Simulation summary

At the LDA level, D03 trimanganese silicide (+1% biaxial strain in the (001) plane, other dimensions held) shows a N(E) within ~0.2 eV of EF of 1.214 states/eV per atom, a mean Fermi speed of 1.667 10⁵ m/s, a spin polarisation of the electronic states near the Fermi level of 56.04 % and a maximum atom-resolved spin moment of 1.881 Bohr magnetons. In the lab, unstrained Mn3Si (DO3, Fm-3m) shows an ordered moment of 0.19 μB (for Mn, A,C site).

According to LDA (VWN), TaCo (Pnma) has a N(E) within ~0.2 eV of EF of 0.671 states/eV per atom.